First-principles data

Q: What does r2SCAN+U give for the thallium cadmium iron fluoride TlCdFeF₆ [P3̄1c]?
A: The energy above hull (E_hull) is 47 meV per atom, the density is 5.06 g/cc and the heat of formation with spin-orbit effects included is -2.399 eV atom⁻¹.

Q: What does r²SCAN give for Cu₂CdSiSe₂S₂ [Fmm2]?
A: The ε∞ is 7.54, the ε_ionic is 2.81, the refractive index n is 2.75, the Δn is 0.092, the below-gap reflectance is 0.217 and the electronic part of the polarisability (αel) is 27.1 Å³ per formula unit.

Q: What does HSE06 with spin–orbit coupling give for p-type transport in Cu₃TaSe₃S [R3m]?
A: The Seebeck coefficient at 600 K and a carrier concentration of 1e+18 cm⁻³ is 617 uV/K, the Seebeck coefficient at 600 K and a carrier concentration of 1e+19 cm⁻³ is 422 uV/K, the Seebeck coefficient at 600 K and a carrier concentration of 1e+20 cm⁻³ is 247 uV/K and the Seebeck coefficient at 600 K and a carrier concentration of 1e+21 cm⁻³ is 112 uV/K.

Task: estimate the r²SCAN result for the barium gallium fluoride BaGaF₅ [P2₁2₁2₁].
Answer: position of the strongest Raman peak 558 cm^-1, percent area of the most intense Raman band 29, absolute Raman efficiency of the dominant peak 17 ×10⁻⁹ per cm per sr, total Raman scattering efficiency 59 ×10⁻⁹ per cm per sr and directionally averaged high-frequency permittivity 2.33